r²SCAN-L predicts that TaNb<sub>2</sub>VC<sub>4</sub> (No. 47) has a DOS within ~0.2 eV of E<sub>F</sub> of 0.433 states/eV per atom.